B3LYP-D4/C-PCM predicts that the first intermediate in the aqueous cleavage of the B-N bond of B(NH2)2-NHB(NH2)2 (a cluster model of boron nitride) by H3PO4 (3 further explicit waters, etchant at 1 mol/L, associative path; at this point: adduct) has an interatomic distance r(B-N) for the bond to the departing group of 1.498 Å, a length of the new B-O bond of 1.430 Å and an angle of the new bond relative to the bond to the leaving group of 111 deg. binary-encounter-Bethe (BEB) theory on G0W0 levels//ωB97X-D3(BJ) predicts that gaseous PdBr2 (name: palladium dibromide) (remark: not checked against measurements) has a total ionization cross section at an incident electron energy of 10 eV of 0.0320 Å², a total ionization cross section at an incident electron energy of 12 eV of 1.10 Å², a total ionization cross section at an incident electron energy of 15 eV of 3.45 Å², a total ionization cross section at an incident electron energy of 20 eV of 6.85 Å², a total ionization cross section at an incident electron energy of 30 eV of 11.0 Å² and a total ionization cross section at an incident electron energy of 50 eV of 14.1 Å². r2SCAN on r2SCAN+rVV10 geometries gives an N atom (bonded to 2 C and Sn; one of 2 alike) of intact adsorbed Sn(NMe2)4 on bare (010) surface of NiSi (space group Pnma, b < a and b < c) (coverage 0.44 per nm²) (remark: the thin slab distorts; the surface is metastable, as it has a lower form; at best metastable, as a reacted form is lower) a Bader atomic charge q(N) in the electronic ground state of -1.28 e, a q_Bader(N) with the core hole (hole charge included) of -1.19 e, an adsorbate Bader electron gain in the core-hole state (overstates charge transfer) of 0.60 and a range of initial-state N 1s core-level shifts among like atoms (max − min) of 0.11 eV. r2SCAN+rVV10 with HSE06 band edges gives C on Se's site in cristobalite-like GeSe2 [I-42d] an ε(-/+) − Ev of 0.76 eV and an Ec − ε(-/+) of 1.62 eV. hybrid DFT (HSE06) predicts that Os at the Si position (OsSi) in alpha-quartz SiO2 [P3221] (charge -1, spin 3/2, about C2 symmetry, nucleus: O with 1 Si at 1.60 Å and 1 Os at 1.94 Å, 1.94 Å from the atom with the most spin, mean of 2 alike) has a ¹⁷O A_iso of -0.21 MHz, an A_dip(¹⁷O) (A∥ = A_iso + 2A_dip) of 4.48 MHz, a spin-up minus spin-down electron count in the atom's Voronoi cell of 0.167 electrons, a s-orbital spin population in the atom's PAW sphere of 0.001 electrons and a l = 1 component of the spin population in the atom's PAW sphere of 0.101 electrons. ωB97X-D3(BJ) gives the protonolysis reaction BBr3(g) + PH3(g) → BBr2PH2(g) + HBr(g) a ΔrS(298 K, 1 bar) of 8.4 J/(mol K) and a reaction zero-point energy change ΔE_ZPE of -1.4 kJ/mol. TASK on r2SCAN geometries predicts that GaSb (F-43m) with Be replacing 3.12% of the Ga atoms (5.5×10²⁰ cm⁻³) (periodic array of neutral dopants, at the undoped r2SCAN+rVV10 lattice, no spin-orbit coupling) (remark: not checked against measurements) has a Fermi-surface band velocity as a fraction of the undoped band's, corrected for folding by the dopant superlattice of 0.99, an unfolded spectral weight at the Fermi level of 99 %, a proportion of the band's wavefunction weight on Be sites at E = EF of 0.5 % and a projected weight of the undoped band on the atom to be replaced, at the Fermi surface of 0.7 %. rev-vdW-DF2 gives SiH3Cl adsorbed on silicon-terminated IrSi(011) (lattice axes b < a < c) with a precoverage of 5.1 F per nm² (1.57 nm² cell) (remark: this method missed its lab check on clean surfaces; it may split as it lands) an adsorbate binding energy (negative = attractive) of -0.60 eV. DD-PBE0 on HSE06 geometries predicts that Cr at the Sn position (CrSn) in tetragonal rutile SnO2 (charge +1, spin 1/2, about D2h symmetry, nucleus: Sn with 6 O at 2.06 to 2.09 Å, 5.87 Å from the atom with the most spin, mean of 4 alike) (remark: the ground state is unsure; the isotropic part lacks core polarization) has an a_iso(¹¹⁹Sn) of -13.5 MHz and an anisotropic part (A∥ − a)/2 of the ¹¹⁹Sn hyperfine interaction of -0.34 MHz. DFT (r2SCAN) gives N on Se's site in MgZn7Se8 [F-43m] (an ordered alloy, on the 16e site with 3 Zn + 1 Mg neighbours at a mean 2.47 Å) a Bader charge of the N atom in charge state -1 of -1.67 e. transition-state theory on RPBE//r2SCAN+rVV10 gives the reaction GeH3* + H* → GeH2* + H2(g) (elimination from an adsorbed fragment; the group's H leaves with the other site's H) at two bonded surface atoms (Ge-GeH3 and Ge-H) on otherwise hydrogen-covered germanium (110) surface (1.36 nm² cell) (remark: not checked against measurements) a log10(k/s⁻¹) at 300 °C of -1.0, a log10(k/s⁻¹) at 400 °C of 1.1 and a log10(k/s⁻¹) at 500 °C of 2.7. DFT (r2SCAN) gives an O atom (of a hydroxyl; neighbours Zn at 2.06 Å (which has 5 O), Zn at 2.07 Å (4 O), Zn at 2.10 Å (3 O); H at 0.970 Å; 0.97 Å from the defect) at interstitial H (charge -1; as a hydroxyl; nearest metals Zn at 2.3 Å, Zn at 2.3 Å, Zn at 2.4 Å, Zn at 2.4 Å and Zn at 2.5 Å) in amorphous oxide of Ga and Zn in the atomic ratio 1:5 (remark: such values missed their lab check; a learned potential made the glass; it may ionize in a larger cell; metals trap two of the electrons, and in HSE06 such forms are almost never as stable as charge +1; includes a lasting rearrangement of the glass) a ¹⁷O quadrupole coupling constant (C_Q) of -5.29 MHz and an electric field gradient asymmetry parameter of 0.64. hybrid DFT (HSE06) gives interstitial hydrogen in amorphous indium tin zinc oxide (In:Sn:Zn = 1:1:1) (mean over 3 sites with 2 In + 1 Sn around the hydroxyl's O, Fermi level at the conduction band minimum, against ½H2) (remark: a learned potential made the glass; not checked against measurements) a formation energy of the defect in the +1 charge state of -1.04 eV. ωB97M-V/SMD//B3LYP-D4 gives the second transition state in the aqueous cleavage of the Si-O bond of SiF3-OTi(OH)3 (a cluster model of a silicate of Ti) by HF with H3O⁺ (3 further explicit waters, etchant at 1 mol/L, its parts already together, associative path; at this point: Si-O forms) a Si–O(leaving group) Wiberg bond index of 0.61, a central Si atomic charge (IAO) of 2.03 e, an intrinsic atomic orbital (IAO) charge of the departing oxygen of -0.74 e and a Si-O WBO (bond being formed) of 0.07. LC-ωPBE-D3(BJ)/SMD//B3LYP-D4 predicts that Ge–H oxidation in GeH2(SiH3)–H (SiGe cluster model) by H2SO5(aq) (3 further explicit waters, etchant at 1 mol/L, its parts already together, one-step oxidation) (remark: this method missed its lab check) has a G(reactant complex) − G(separated reactants) at 25 °C of 29.1 kJ/mol, a free-energy barrier relative to infinitely separated reactants, Ge-O forms, H-O forms, Ge-H breaks, O-O breaks, H transfer, 25 °C of 150.6 kJ/mol and a free energy of the product complex with respect to the isolated reactants at 25 °C of -372.8 kJ/mol. r2SCAN on HSE06 geometries gives Ru at the Zr position (RuZr) in monoclinic ZrO2 [P21/c] (charge -1, spin 1/2, about C1 symmetry, nucleus: Ru with 6 O at 1.99 to 2.23 Å, part of the defect and with the most spin) (remark: not checked against measurements; the sign means little, as η is near 1) a CQ(¹⁰¹Ru) of 128 MHz.